clean W(110) surface, reaction [C2H5O]* + MoF6 → F* + [C2H5O]MoF5 at a full inhibitor layer of ethanol (bound by EtOH → C2H5O* + ½ H2; 6.7 per nm²), 1.48 nm² cell by r2SCAN+rVV10 (remark: not checked against measurements) => reaction energy before product desorption, relative to the separated reactants -1.84 eV, E(separated products) − E(separated reactants) -0.27 eV
wurtzite CoO(0001) with 5.7 bridging OH per nm² (a model of cobalt's native oxide), reaction MoO2Br2 → MoO2Br* + Br* (with one of the surface's O pulled off it and onto the Mo in the product's settled form), 1.40 nm² cell by rev-vdW-DF2//r2SCAN+rVV10 (remark: not checked against measurements; other bonds change too; this method nearly closes the oxide's gap) => reaction energy to the adsorbed products relative to the separated reactants (annealed surface) -2.91 eV
Si(100)-(2×1), with one NH2 and one H on each dimer, and every NH2 on the same side of the row, reaction Si-H* + MoOCl4 → Si-MoOCl3* + HCl, 1.18 nm² cell by HSE06-D3(BJ)//r2SCAN+rVV10 (remark: not checked against measurements) => reaction energy before product desorption, relative to the separated reactants -1.09 eV, E(separated products) − E(separated reactants) -0.99 eV, desorption energy E_des of the gas-phase product 0.10 eV
bare Pt(111), reaction C2H3O2* → CH3* + CO2 at a full inhibitor layer of acetic acid (bound by AcOH → C2H3O2* + ½ H2; 7.2 per nm²), 1.67 nm² cell by RPBE//r2SCAN+rVV10 (remark: r2SCAN+rVV10 missed its lab check on layers' densities and losses) => reaction energy to the adsorbed products -0.32 eV, reaction energy including product desorption -0.52 eV, desorption energy E_des of the gas-phase product -0.20 eV
clean distorted cubic-phase TaN(100), reaction Hf(NMe2)4 → Hf(NMe2)3* + NMe2* (Hf(NMe2)4 = tetrakis(dimethylamido)hafnium), 1.54 nm² cell by RPBE//r2SCAN+rVV10 (remark: not checked against measurements; a structure isn't fully relaxed; its electronic state is in doubt; the ideal slab's distortion is peculiar to this cell) => reaction energy before product desorption, relative to the separated reactants -0.67 eV
disordered RuO₂/Ru(0001) with 3.8 OH nm⁻², a stand-in for ruthenium's native oxide, reaction AlMe2(OiPr) → AlMe(OiPr)* + Me* (AlMe2(OiPr) = isopropoxodimethylaluminium), 1.57 nm² cell by RPBE//r2SCAN+rVV10 (remark: not checked against measurements; a structure isn't fully relaxed; its electronic state is in doubt; one patch of a glass that a learned potential made; the reference surface relaxed to a lower form) => reaction energy before product desorption, relative to the separated reactants -1.06 eV
methylated amorphous SiO₂ with 2.8 Si-CH₃/nm² and 1.4 OH/nm² (model of SiOCH), reaction O-H* + Cu(dmap)2 → O-Cu(dmap)* + Hdmap (Cu(dmap)2 = bis(1-dimethylamino-2-propoxo)copper), 1.45 nm² cell by optB88-vdW//r2SCAN+rVV10 (remark: not checked against measurements; one patch of a glass that a learned potential made; the slab may have a lower form) => reaction energy before product desorption, relative to the separated reactants -1.37 eV, E(separated products) − E(separated reactants) -0.16 eV, desorption energy E_des of the gas-phase product 1.20 eV
pristine TiC(100), reaction MoOCl4 → MoOCl3* + Cl*, 1.21 nm² cell by optB88-vdW//r2SCAN+rVV10 (remark: not checked against measurements) => reaction energy before product desorption, relative to the separated reactants -3.85 eV
clean Mo(110) surface, reaction Si(NCO)4 → Si(NCO)3* + NCO* at a full inhibitor layer of aniline (bound by aniline → C6H6N* + ½ H2; 2.6 per nm²), 1.54 nm² cell by rev-vdW-DF2//r2SCAN+rVV10 (remark: not checked against measurements) => reaction energy before product desorption, relative to the separated reactants 0.60 eV
Ru(0001)-(2×2)-O (0.25 ML, hcp sites), reaction MoO2Cl2 → MoO2Cl* + Cl* at a full inhibitor layer of (dimethylamino)trimethylsilane (bound by SiMe3(NMe2) → SiC3H9* + C2H6N*; 1.1 per nm²), less one molecule per cell,, 1.76 nm² cell by rev-vdW-DF2//r2SCAN+rVV10 (remark: not checked against measurements) => reaction energy before product desorption, relative to the separated reactants -2.93 eV
clean Cu(111) surface, reaction C2H5S* → C2H5* + S* at a full inhibitor layer of diethyl disulfide (bound by Et2S2 → 2 C2H5S*; 2.7 per nm²), 1.48 nm² cell by rev-vdW-DF2//r2SCAN+rVV10 (remark: r2SCAN+rVV10 missed its lab check on layers' densities and losses; the products may lie far above their lowest places) => reaction energy to the adsorbed products 0.40 eV
clean Co(0001) surface, reaction [C4H10O3P]* + Ru(tmm)(CO)3 → [C4H10O3P]Ru(tmm)(CO)2* + CO (Ru(tmm)(CO)3 = tricarbonyl(trimethylenemethane)ruthenium) at a full inhibitor layer of butylphosphonic acid (bound by BuPO3H2 → PC4H10O3* + ½ H2; 5.4 per nm²), less one molecule per cell,, 1.47 nm² cell by rev-vdW-DF2//r2SCAN+rVV10 (remark: not checked against measurements; a spectator ligand has slipped on or left its metal; other bonds change too) => reaction energy before product desorption, relative to the separated reactants 1.13 eV